crystal, space group, system, method, remark, result
delafossite PdCoO2, R-3m, "(11-20) surface, 5.6 Å film", GGA-PBEsol, -, DOS within ~0.2 eV of EF 0.662 states/eV per atom; spin polarisation in the vicinity of the Fermi level -37.32 %; maximum local spin moment 1.389 Bohr magnetons
Hf2NbTe2, I4/mmm, "sheet, 3 layers", r2SCAN+D3(BJ), doubtful, DOS within ~0.2 eV of EF 0.498 states/eV per atom
rhombohedral IrRh2In4, R-3m, -, SCAN+rVV10, -, DOS within ~0.2 eV of EF 0.488 states/eV per atom
hexagonal Ti3Pd3Ge2Si(10-10) slab, P-62m, 5.7 Å thick film, HSE06 hybrid DFT, -, DOS within ~0.2 eV of EF 0.587 states/eV per atom
trigonal TaWMo2P4, P3m1, -, vdW-DF3-opt1, -, DOS within ~0.2 eV of EF 0.418 states/eV per atom
orthorhombic TaPt2Pd(001) slab, Pmmn, 14.5 Å thick film, HSE06 hybrid DFT, -, DOS within ~0.2 eV of EF 0.337 states/eV per atom
trigonal Rh7Pt2(0001) slab, P-31m, 6.6 Å thick film, r2SCAN meta-GGA, -, DOS within ~0.2 eV of EF 1.792 states/eV per atom
TiTaZnC, -, "(11-20) film, approximately 9 Å thick, indexed in the ordered unit cell, with Hf on the outermost Ti sites", BLYP, -, DOS within ~0.2 eV of EF 0.591 states/eV per atom